First-principles data

[HSE06] La2(CN2)NBr in Cmmm: computed band gap = 2.63 eV
[r2SCAN+rVV10] C₂H₆CsNO₄S₂ in P2₁/c: electron mass (at 2° from a) = 0.55 m_e, electron mass (along b) = 0.56 m_e, electron mass (at 2° from the normal to the ab plane) = 0.60 m_e
[r2SCAN+U] Cu₄VCl₆F in Cm: electrons per atom (filled shells, Cu 3d) = 9.7, band centre from the Fermi level (filled shells, Cu 3d) = -0.97 eV, electrons per atom (filled shells, V 3d) = 3.5, band centre from the Fermi level (filled shells, V 3d) = -1.63 eV, electrons per atom (filled shells, Cl 3p) = 5.6, band centre from the Fermi level (filled shells, Cl 3p) = -4.39 eV
[r2SCAN+rVV10 shifted to the HSE06 gap] CsNa₂As in Pmmn: computed onset above band gap = 0.26 eV, onset of direct absorption at 10 per μm = 2.05 eV, direct absorption at 589 nm = 11 per μm, efficiency of an ideal solar cell 0.5 μm thick by direct absorption = 21.4 %
[r2SCAN+rVV10] Li₄Dy₃TmTe₈ in R3̄m: distance to the next valence band = 0.00 eV
[r²SCAN] Ti₄AuSiC₂ in P6̄m2: plasma frequency = 2.92 eV, rms Fermi velocity = 2.76 ×10⁵ m/s, resistivity times mean free path = 18.7 ×10⁻¹⁶ Ω m², lowest plasma frequency = 2.40 eV, highest plasma frequency = 3.14 eV, resistivity times mean free path along best axis = 16.7 ×10⁻¹⁶ Ω m²
[r²SCAN] K₂Mg₃O₄ in C2/c: mean electron mass = 0.42 m_e
[r2SCAN+U] Y₂MnCrO₆ in P2₁/c: distance to the next valence band of its spin = 0.00 eV